{"formula": "Hf4ZrS9Te", "sg": "P3m1", "xc": "HSE06+D3(BJ)", "remark": "doubtful: it includes the strain energy of another functional's geometry", "heat of formation [eV/atom]": -1.76}
{"formula": "TaNb3Ni8Cu4", "sg": "Fmm2", "case": "at 10 GPa", "xc": "PET-OMat-S (machine-learned potential)", "volume per atom [A^3/atom]": 12.1}